At the r²SCAN level, a Zn atom (bonded to 4 O; 3.82 Å from the defect) at interstitial H (charge -1; as a hydroxyl; nearest metals Zn at 2.2 Å, Zn at 2.4 Å, Zn at 2.5 Å, In at 2.7 Å and In at 2.7 Å) in amorphous oxide of In and Zn in the atomic ratio 1:2 (remark: not checked against measurements; a learned potential made the glass; metals trap two of the electrons, and in HSE06 such forms are almost never as stable as charge +1; includes a lasting rearrangement of the glass; without the cell's charged background, about 0.2 eV higher per unit of positive charge; with the core hole its sign may differ) shows a Zn 1s binding energy shift in the initial-state approximation, relative to the Zn mean in the pristine film of -0.03 eV and a ΔEB(Zn 1s, initial state) with respect to the same site in the defect-free cell of -0.06 eV.

At the r²SCAN level, a Zn atom (bonded to 5 O; 2.62 Å from the defect) at an O vacancy (charge +2; the missing O was bonded to 4 Zn; nearest metals Zn at 2.2 Å, Zn at 2.6 Å, Zn at 2.8 Å, Ga at 3.1 Å and Zn at 3.3 Å) in amorphous oxide of Ga and Zn in the atomic ratio 1:2 (remark: not checked against measurements; a learned potential made the glass; includes a lasting rearrangement of the glass; without the cell's charged background, about 0.2 eV higher per unit of positive charge; with the core hole its sign may differ) shows a Zn 1s binding energy shift in the initial-state approximation, relative to the Zn mean in the pristine film of 0.53 eV and a ΔEB(Zn 1s, initial state) with respect to the same site in the defect-free cell of 0.21 eV.

At the r²SCAN level, a Zn atom (neighbours O at 1.86 and 1.97 Å; H at 1.57 Å; nearest metal Ga at 2.99 Å; 1.57 Å from the defect) at an O vacancy with one H 3.7 Å away (charge -1; as H on metal; the missing O was bonded to 1 In and 2 Zn; the metals nearest to the vacant site are In at 1.7 Å, Zn at 1.8 Å, Zn at 1.9 Å, Zn at 2.5 Å and Zn at 3.2 Å) in low-density amorphous InGaZnO4 (5.24 g/cm³) (remark: not checked against measurements; a learned potential made the glass; metals trap two of the electrons, and in HSE06 such forms are almost never as stable as charge +1; without the cell's charged background, about 0.2 eV higher per unit of positive charge; with the core hole its sign may differ) shows a Zn 1s binding energy shift in the initial-state approximation, relative to the Zn mean in the pristine film of 0.93 eV and a ΔEB(Zn 1s, initial state) with respect to the same site in the defect-free cell of 0.73 eV.

At the r²SCAN level, a Zn atom (bonded to 4 O; 3.82 Å from the defect) at an O vacancy holding one H (charge +1; as H on metal; the missing O was bonded to 1 In, 1 Ga and 2 Zn; nearest metals Ga at 1.8 Å, Zn at 2.0 Å, In at 2.5 Å, Zn at 2.6 Å and Ga at 3.2 Å) in amorphous In-Ga-Zn oxide (In:Ga:Zn = 1:1:4) (remark: not checked against measurements; a learned potential made the glass; without the cell's charged background, about 0.2 eV higher per unit of positive charge; with the core hole its sign may differ) shows a Zn 1s binding energy shift in the initial-state approximation, relative to the Zn mean in the pristine film of 0.00 eV and a ΔEB(Zn 1s, initial state) with respect to the same site in the defect-free cell of -0.03 eV.

According to r²SCAN, a Zn atom (bonded to 4 O; to 5 O without the defect; 2.68 Å from the defect) at an O vacancy holding one H (charge +1; as H on metal; the missing O was bonded to 3 In and 1 Zn; nearest metals In at 1.9 Å, In at 2.3 Å, In at 2.3 Å, Zn at 2.7 Å and In at 3.3 Å) in amorphous oxide of In and Zn in the atomic ratio 2:1 (remark: not checked against measurements; a learned potential made the glass; without the cell's charged background, about 0.2 eV higher per unit of positive charge; with the core hole its sign may differ) has a Zn 1s binding energy shift in the initial-state approximation, relative to the Zn mean in the pristine film of -0.23 eV and a ΔEB(Zn 1s, initial state) with respect to the same site in the defect-free cell of 0.02 eV.

At the r²SCAN level, a Zn atom (neighbours O at 1.97, 1.97 and 2.03 Å; H at 1.61 Å; nearest metal Zn at 2.76 Å; 1.61 Å from the defect) at interstitial H (charge -1; as H on metal; nearest metals Zn at 1.6 Å, Zn at 1.7 Å, Ga at 3.3 Å, Zn at 3.4 Å and Zn at 3.5 Å) in amorphous oxide of Ga and Zn in the atomic ratio 1:5 (remark: not checked against measurements; a learned potential made the glass; usually not the lowest form at this charge; includes a lasting rearrangement of the glass; without the cell's charged background, about 0.2 eV higher per unit of positive charge; with the core hole its sign may differ) shows a Zn 1s binding energy shift in the initial-state approximation, relative to the Zn mean in the pristine film of 0.46 eV and a ΔEB(Zn 1s, initial state) with respect to the same site in the defect-free cell of 0.77 eV.

According to r²SCAN, a Zn atom (bonded to 4 O; 3.42 Å from the defect) at an O vacancy (charge +2; the missing O was bonded to 4 Zn; nearest metals Zn at 1.9 Å, Zn at 2.0 Å, Zn at 2.1 Å, Zn at 2.9 Å and Zn at 3.3 Å) in amorphous oxide of In and Zn in the atomic ratio 1:5 (remark: not checked against measurements; a learned potential made the glass; without the cell's charged background, about 0.2 eV higher per unit of positive charge; with the core hole its sign may differ) has a Zn 1s binding energy shift in the initial-state approximation, relative to the Zn mean in the pristine film of 0.04 eV and a ΔEB(Zn 1s, initial state) with respect to the same site in the defect-free cell of 0.01 eV.

According to r²SCAN, a Zn atom (bonded to 5 O; 3.83 Å from the defect) at interstitial H (charge -1; as a hydroxyl; nearest metals Ga at 2.4 Å, Zn at 2.4 Å, In at 2.7 Å, Ga at 3.0 Å and Ga at 3.0 Å) in amorphous In-Ga-Zn oxide (In:Ga:Zn = 1:3:2) (remark: not checked against measurements; a learned potential made the glass; metals trap two of the electrons, and in HSE06 such forms are almost never as stable as charge +1; without the cell's charged background, about 0.2 eV higher per unit of positive charge; with the core hole its sign may differ) has a Zn 1s binding energy shift in the initial-state approximation, relative to the Zn mean in the pristine film of 0.21 eV and a ΔEB(Zn 1s, initial state) with respect to the same site in the defect-free cell of 0.07 eV.

At the r²SCAN level, a Zn atom (bonded to 4 O; 3.49 Å from the defect) at interstitial H (charge -1; as H on metal; nearest metals Zn at 1.6 Å, Zn at 1.8 Å, Ga at 2.5 Å, Zn at 3.1 Å and In at 3.2 Å) in amorphous mixed oxide of indium, gallium and zinc in the atomic proportions 1:3:6 (remark: not checked against measurements; a learned potential made the glass; usually not the lowest form at this charge; without the cell's charged background, about 0.2 eV higher per unit of positive charge; with the core hole its sign may differ) shows a Zn 1s binding energy shift in the initial-state approximation, relative to the Zn mean in the pristine film of -0.21 eV and a ΔEB(Zn 1s, initial state) with respect to the same site in the defect-free cell of 0.05 eV.

According to r²SCAN, a Zn atom (bonded to 3 O; to 4 O without the defect; 3.00 Å from the defect) at an O vacancy holding two H (charge +2; as one H on metal and a hydroxyl; the missing O was bonded to 1 In and 3 Zn; nearest metals In at 1.9 Å, Zn at 2.2 Å, Zn at 2.2 Å, Zn at 2.3 Å and In at 3.3 Å) in amorphous oxide of In and Zn in the atomic ratio 1:3 (remark: not checked against measurements; a learned potential made the glass; without the cell's charged background, about 0.2 eV higher per unit of positive charge; with the core hole its sign may differ) has a Zn 1s binding energy shift in the initial-state approximation, relative to the Zn mean in the pristine film of 0.79 eV and a ΔEB(Zn 1s, initial state) with respect to the same site in the defect-free cell of 0.04 eV.

At the r²SCAN level, a Zn atom (bonded to 4 O; 3.97 Å from the defect) at an O vacancy holding two H (charge +2; as one H on metal and a hydroxyl; the missing O was bonded to 2 Ga and 1 Zn; nearest metals Zn at 1.7 Å, Ga at 1.8 Å, Ga at 3.0 Å, Ga at 3.1 Å and Ga at 3.6 Å) in amorphous oxide of Ga and Zn in the atomic ratio 1:1 (remark: not checked against measurements; a learned potential made the glass; includes a lasting rearrangement of the glass; without the cell's charged background, about 0.2 eV higher per unit of positive charge; with the core hole its sign may differ) shows a Zn 1s binding energy shift in the initial-state approximation, relative to the Zn mean in the pristine film of 0.03 eV and a ΔEB(Zn 1s, initial state) with respect to the same site in the defect-free cell of 0.27 eV.

According to r²SCAN, a Zn atom (bonded to 4 O; 2.80 Å from the defect) at interstitial H (charge +1; as a hydroxyl; nearest metals Zn at 2.5 Å, Zn at 2.5 Å, Zn at 2.5 Å, Zn at 2.6 Å and Zn at 2.8 Å) in amorphous mixed oxide of indium, gallium and zinc in the atomic proportions 5:1:6 (remark: not checked against measurements; a learned potential made the glass; includes a lasting rearrangement of the glass; without the cell's charged background, about 0.2 eV higher per unit of positive charge; with the core hole its sign may differ) has a Zn 1s binding energy shift in the initial-state approximation, relative to the Zn mean in the pristine film of 0.17 eV and a ΔEB(Zn 1s, initial state) with respect to the same site in the defect-free cell of -0.03 eV.

According to r²SCAN, a Zn atom (with a share of the trapped electrons; neighbours O at 1.91, 1.93 and 2.45 Å; nearest metal Ga at 2.39 Å; 2.9 Å from the defect) at interstitial H (charge -1; as a hydroxyl; nearest metals Ga at 2.5 Å, Zn at 2.6 Å, Ga at 2.7 Å, Zn at 2.7 Å and Zn at 2.9 Å) in amorphous oxide of Ga and Zn in the atomic ratio 2:1 (remark: not checked against measurements; a learned potential made the glass; metals trap two of the electrons; includes a lasting rearrangement of the glass; without the cell's charged background, about 0.2 eV higher per unit of positive charge; with the core hole its sign may differ) has a Zn 1s binding energy shift in the initial-state approximation, relative to the Zn mean in the pristine film of 0.35 eV and a ΔEB(Zn 1s, initial state) with respect to the same site in the defect-free cell of 0.49 eV.

At the r²SCAN level, a Zn atom (bonded to 4 O; 3.48 Å from the defect) at an O vacancy (charge +2; the missing O was bonded to 3 In and 1 Zn; nearest metals In at 2.3 Å, In at 2.3 Å, In at 2.4 Å, Zn at 2.8 Å and Zn at 3.3 Å) in amorphous mixed oxide of indium, gallium and zinc in the atomic proportions 2:1:3 (remark: not checked against measurements; a learned potential made the glass; without the cell's charged background, about 0.2 eV higher per unit of positive charge; with the core hole its sign may differ) shows a Zn 1s binding energy shift in the initial-state approximation, relative to the Zn mean in the pristine film of 0.17 eV and a ΔEB(Zn 1s, initial state) with respect to the same site in the defect-free cell of 0.02 eV.